First-principles data

formula  symmetry  theory  result  experiment
Nb3Sb2Te5  #217  r2SCAN, quasi-harmonic to first order  r²SCAN orientation-averaged coefficient of linear thermal expansion at room temperature 8.4 ppm/K; average linear thermal expansion coefficient from 300 to 1000 K calculated with r2SCAN 8.7 ppm/K; r2SCAN-calculated mean Grüneisen constant at room temperature 1.51; thermal pressure coefficient αK_T at room temperature calculated with r²SCAN 2.45 MPa/K  -
PrVO4  I41/amd  r2SCAN, quasi-harmonic to first order  r²SCAN orientation-averaged coefficient of linear thermal expansion at room temperature 3.4 ppm/K; average linear thermal expansion coefficient from 300 to 1000 K calculated with r2SCAN 4.2 ppm/K; r2SCAN-calculated mean Grüneisen constant at room temperature 0.57; thermal pressure coefficient αK_T at room temperature calculated with r²SCAN 1.19 MPa/K  -
PbGa2O4  #40  r2SCAN, quasi-harmonic to first order  r²SCAN orientation-averaged coefficient of linear thermal expansion at room temperature 6.1 ppm/K; average linear thermal expansion coefficient from 300 to 1000 K calculated with r2SCAN 7.3 ppm/K; r2SCAN-calculated mean Grüneisen constant at room temperature 0.56; thermal pressure coefficient αK_T at room temperature calculated with r²SCAN 1.20 MPa/K  -
SrZn2O3  #71  r2SCAN, quasi-harmonic to first order  r²SCAN orientation-averaged coefficient of linear thermal expansion at room temperature 13.7 ppm/K; r2SCAN-calculated mean Grüneisen constant at room temperature 1.84; thermal pressure coefficient αK_T at room temperature calculated with r²SCAN 5.27 MPa/K; coefficient of thermal expansion αa in the a direction at room temperature calculated with r2SCAN 17.1 ppm/K; linear thermal expansion coefficient along the b axis at room temperature (r2SCAN) 26.6 ppm/K; c-axis CTE at room temperature (r2SCAN) -2.5 ppm/K  -
Cs2Li2TiO4  P-1  r2SCAN, quasi-harmonic to first order  r²SCAN orientation-averaged coefficient of linear thermal expansion at room temperature 20.8 ppm/K; r2SCAN-calculated mean Grüneisen constant at room temperature 1.16; thermal pressure coefficient αK_T at room temperature calculated with r²SCAN 2.24 MPa/K; coefficient of thermal expansion αa in the a direction at room temperature calculated with r2SCAN 30.9 ppm/K; linear thermal expansion coefficient along the b axis at room temperature (r2SCAN) 34.6 ppm/K; c-axis CTE at room temperature (r2SCAN) -4.9 ppm/K  -
MnNi4  #65  r2SCAN, quasi-harmonic to first order  r²SCAN orientation-averaged coefficient of linear thermal expansion at room temperature 11.33 ppm/K; average linear thermal expansion coefficient from 300 to 1000 K calculated with r2SCAN 12.3 ppm/K; r2SCAN-calculated mean Grüneisen constant at room temperature 1.84; thermal pressure coefficient αK_T at room temperature calculated with r²SCAN 6.42 MPa/K  -
CaFeOSe  #62  r2SCAN, quasi-harmonic to first order  r²SCAN orientation-averaged coefficient of linear thermal expansion at room temperature 9.1 ppm/K; average linear thermal expansion coefficient from 300 to 1000 K calculated with r2SCAN 10.1 ppm/K; r2SCAN-calculated mean Grüneisen constant at room temperature 0.89; thermal pressure coefficient αK_T at room temperature calculated with r²SCAN 1.73 MPa/K  -
sodalite-type tetracalcium trialuminate  -  r2SCAN, quasi-harmonic to first order  r²SCAN orientation-averaged coefficient of linear thermal expansion at room temperature 1.5 ppm/K; average linear thermal expansion coefficient from 300 to 1000 K calculated with r2SCAN 3.1 ppm/K; r2SCAN-calculated mean Grüneisen constant at room temperature 0.23; thermal pressure coefficient αK_T at room temperature calculated with r²SCAN 0.45 MPa/K  -
Ta5Mo  #123  r2SCAN, quasi-harmonic to first order  r²SCAN orientation-averaged coefficient of linear thermal expansion at room temperature 6.4 ppm/K; average linear thermal expansion coefficient from 300 to 1000 K calculated with r2SCAN 6.7 ppm/K; r2SCAN-calculated mean Grüneisen constant at room temperature 1.73; thermal pressure coefficient αK_T at room temperature calculated with r²SCAN 4.03 MPa/K  -
alpha-PbO2-type titanium dioxide  -  r2SCAN, quasi-harmonic to first order  r²SCAN orientation-averaged coefficient of linear thermal expansion at room temperature 6.4 ppm/K; average linear thermal expansion coefficient from 300 to 1000 K calculated with r2SCAN 7.8 ppm/K; r2SCAN-calculated mean Grüneisen constant at room temperature 1.43; thermal pressure coefficient αK_T at room temperature calculated with r²SCAN 4.28 MPa/K  TiO2 (rutile, P42/mnm): linear thermal expansion coefficient = 9.4 10⁻⁶/K, Grüneisen parameter = 1.65 (293 K)
YFe4Al  #216  r2SCAN, quasi-harmonic to first order  r²SCAN orientation-averaged coefficient of linear thermal expansion at room temperature 11.53 ppm/K; average linear thermal expansion coefficient from 300 to 1000 K calculated with r2SCAN 11.9 ppm/K; r2SCAN-calculated mean Grüneisen constant at room temperature 1.26; thermal pressure coefficient αK_T at room temperature calculated with r²SCAN 3.35 MPa/K  -
LiNb3O8  P21/c  r2SCAN, quasi-harmonic to first order  r²SCAN orientation-averaged coefficient of linear thermal expansion at room temperature 10.1 ppm/K; average linear thermal expansion coefficient from 300 to 1000 K calculated with r2SCAN 11.6 ppm/K; r2SCAN-calculated mean Grüneisen constant at room temperature 1.14; thermal pressure coefficient αK_T at room temperature calculated with r²SCAN 3.06 MPa/K  -
Zr8SnSi7  P-1  r2SCAN, quasi-harmonic to first order  r²SCAN orientation-averaged coefficient of linear thermal expansion at room temperature 7.9 ppm/K; average linear thermal expansion coefficient from 300 to 1000 K calculated with r2SCAN 8.57 ppm/K; r2SCAN-calculated mean Grüneisen constant at room temperature 1.61; thermal pressure coefficient αK_T at room temperature calculated with r²SCAN 3.26 MPa/K  -
Fe2Ni3  C2/m  r2SCAN, quasi-harmonic to first order  r²SCAN orientation-averaged coefficient of linear thermal expansion at room temperature 11.84 ppm/K; average linear thermal expansion coefficient from 300 to 1000 K calculated with r2SCAN 12.6 ppm/K; r2SCAN-calculated mean Grüneisen constant at room temperature 1.96; thermal pressure coefficient αK_T at room temperature calculated with r²SCAN 6.86 MPa/K  -
Ta4MoC4  P3m1  r2SCAN, quasi-harmonic to first order  r²SCAN orientation-averaged coefficient of linear thermal expansion at room temperature 5.6 ppm/K; average linear thermal expansion coefficient from 300 to 1000 K calculated with r2SCAN 6.6 ppm/K; r2SCAN-calculated mean Grüneisen constant at room temperature 1.89; thermal pressure coefficient αK_T at room temperature calculated with r²SCAN 5.07 MPa/K  -
ordered Ga0.5Al0.5Sb  #160  r2SCAN+rVV10, quasi-harmonic to first order  r²SCAN orientation-averaged coefficient of linear thermal expansion at room temperature 5.4 ppm/K; average linear thermal expansion coefficient from 300 to 1000 K calculated with r2SCAN 5.9 ppm/K; r2SCAN-calculated mean Grüneisen constant at room temperature 0.68; thermal pressure coefficient αK_T at room temperature calculated with r²SCAN 0.91 MPa/K  -